Computed values

r2SCAN predicts that Hf2VZn (space group P4/mmm) has an E_f of -0.05 eV per atom.

r²SCAN+SOC predicts that Ba-site Sr in ZnPtBa (space group P6₃/mmc, No. 194) (1 in 8) (remark: doubtful) has a density of states within about 0.4 eV of the Fermi energy of 0.386 states/eV per atom.

HSEsol gives a neutral Ta vacancy (next to 4 Al, 4 Ru and 4 Ta) in AlRu₂Ta₃ (space group P4/mmm, No. 123) (24-atom cell) a density of states within about 0.4 eV of the Fermi energy of 0.472 states/eV per atom.

r2SCAN predicts that Cr substituting for Mn in a sheet of VMn3Te8 (1 in 9) has a work function φ of 5.07 eV.

B3LYP predicts that a neutral He interstitial in SnHgAs₂ (space group I-42d, No. 122) (32-atom cell) (remark: doubtful: the k-mesh, or the interpolation on it, may be too coarse) has a calculated largest energy gap near the Fermi level of 0.293 eV and a calculated energy of the lowest unoccupied state relative to the highest occupied state of 0.293 eV.

rVV10 predicts that a freestanding sheet of CaO₄Cl₂ (space group Ccce, No. 68) (2 layers) has an IP of 4.92 eV.

r²SCANh gives a neutral Hg vacancy in Hg₂CdS₃ (space group I-4m2, No. 119) (30-atom cell) (remark: doubtful: the moment doesn't fit the electron count, so bands are partly filled on this k-mesh) a calculated largest energy gap near the Fermi level of 0.870 eV, a calculated energy of the lowest unoccupied state relative to the highest occupied state of 0.000 eV, a total spin magnetic moment of the cell of 0.750 μ_B and a maximum local spin moment of 0.055 μ_B.

HSE06 gives a neutral Sn vacancy (next to 1 Se and 5 Te) in Sn₃Pb₃SeTe₅ (space group P2/m, No. 10) (24-atom cell) a calculated largest energy gap near the Fermi level of 0.336 eV and a calculated energy of the lowest unoccupied state relative to the highest occupied state of 0.000 eV.

PET-OMAD-S (machine-learned potential) predicts that Al₂Cu₂Ca (space group P4/nmm, No. 129) has a cell volume per atom of 17.5 Å³/atom.

r2SCAN gives a neutral H interstitial in In6GaN7 (space group R-3) (28-atom cell) a greatest distance moved by any host atom of 0.358 angstrom.

r2SCAN gives a (100)-oriented surface of SnTi₅ (space group Cmmm, No. 65) (6.0 Å film) a work function φ of 3.90 eV.

r²SCAN+D3(BJ) predicts that a neutral Rb vacancy in Ag₃Rb₂FrAs₂ (space group R-3m, No. 166) (32-atom cell) has a calculated largest energy gap near the Fermi level of 1.498 eV and a calculated energy of the lowest unoccupied state relative to the highest occupied state of 0.000 eV.

BEEF-vdW predicts that Pd₉Y₂Te (space group P4/mmm, No. 123) has a density of states within about 0.4 eV of the Fermi energy of 0.503 states/eV per atom.

HSE06 predicts that a neutral Nb antisite on the I site (1-fold site) in NbOBrI₂ (space group C2/m, No. 12) (30-atom cell) (remark: doubtful) has a calculated largest energy gap near the Fermi level of 0.978 eV.

PBEsol predicts that the (100) surface of Nb4CrN5 (space group I4/m) (13.7 Å film) has a work function φ of 3.33 eV.

rVV10 gives SnGaBiTe (space group R3m, No. 160) a C13 of 15.46 GPa, a C33 of 42.22 GPa, a C44 of 7.04 GPa and an isotropic Poisson ratio (VRH) of 0.322.

PBEsol predicts that Au2CuAgS8 (space group P2) has a cell volume per atom of 18.9 Å³/atom.

HSE06 gives CsLuTe2 (space group P63/mmc) an average electron effective mass of 0.42 mₑ.

r2SCAN gives Ge substituting for Ga in MgIr4Zn2Ga (space group P4/mmm) (1 in 4) a density of states within about 0.4 eV of the Fermi energy of 0.437 states/eV per atom.

HSEsol gives a (11-20)-oriented surface of WTiP₂ (space group P-3m1, No. 164) (11.2 Å film) (remark: doubtful: it includes the strain energy of another functional's geometry) a specific surface energy of 2.23 J/m2.

HSE06 predicts that a neutral H interstitial in KAgZrF6 (space group P312) (27-atom cell) has a greatest distance moved by any host atom of 2.222 angstrom.

r2SCAN gives Ni-site vanadium in epsilon-FeSi-type nickel monosilicide (1 in 16) a density of states within about 0.4 eV of the Fermi energy of 0.286 states/eV per atom.

r2SCAN predicts that a neutral Ag vacancy in GaZn₂AgO₄ (space group I-42m, No. 121) (32-atom cell, from the pure elements) has an energy of formation of 1.16 eV.

HSE06 predicts that the (010) surface of monoclinic Cu2SiS3 (space group Cc) (11.0 Å film) has a conduction band minimum below the vacuum level of 4.47 eV.

LDA gives a (100)-oriented surface of TiZrGe₂O₈ (space group Cmm2, No. 35) (9.6 Å film) an IP of 7.59 eV.

r2SCAN gives GaAl₃Ca₂B₄O₁₄ (space group R3, No. 146) an average electron effective mass of 0.59 mₑ.

r²SCAN+SOC predicts that the (101) surface of RuRh4Al5 (space group P4/mmm) (11.7 Å film) has a work function φ of 3.87 eV.

HSE06 predicts that a (110)-cut slab of InCu₂Zr (about 9 Å thick, with Co for the outermost Cu) (remark: doubtful) has a net spin moment of 0.37 μB/atom.

r2SCAN gives a neutral Sn antisite on the In site (site 3 of 3) in Sn₃In₃Au₄Sb₂ (space group Cm, No. 8) (36-atom cell, from the pure elements) an energy of formation of 0.42 eV.

PBEsol predicts that K-site Y (site 1 of 2) in PbTa₂K₃O₉ (space group P-3m1, No. 164) (1 in 6) has a substitutional energy of -6.99 eV.

PBEsol gives a (11-20)-oriented surface of Rh₃MnSc₂ (space group P-3m1, No. 164) (8.8 Å film) a net spin moment of 0.71 μB/atom.

r2SCAN predicts that a (110)-oriented surface of Co₂La₄Mg₃ (space group P2/m, No. 10) (6.6 Å film) has a calculated E_gap of 0.00 eV.